Calculated properties

[optB88-vdW//rev-vdW-DF2] the reaction Mo(CH2CHCH)* → Mo* + CH2CHCH* on Mo(110) (remark: this method puts whole depositions too far uphill): reaction energy with each species adsorbed separately = -0.29 eV